{"formula": "Na3TiCl6", "sg": "P21/c", "xc": "DFT-r2SCAN", "energy of formation [eV per atom]": -2.02}
{"formula": "orthorhombic yttrium orthoaluminate", "sg": "Pnma", "xc": "the RPA on formation and cohesion (on PBEsol's orbitals)", "cohesive energy by the RPA [eV per atom]": 6.53, "formation energy by the RPA [eV per atom]": -3.65, "experiment": "formation enthalpy -1813.4 kJ/mol (perovskite, 298 K)"}
{"formula": "monoclinic TaAc₂LiO₆", "sg": "C2/m", "xc": "DFT-r2SCAN", "calculated least direct gap [eV]": 4.84}
{"formula": "hexagonal Cu₃Mn₂Si", "sg": "P6₃/mmc", "xc": "DFT-r2SCAN", "largest atomic moment [μB]": 4.00, "magnetisation [T]": 0.00, "size of the spin polarisation at Fermi level [%]": 0.0, "lead of parallel spins over the best other order [meV per magnetic atom]": -117}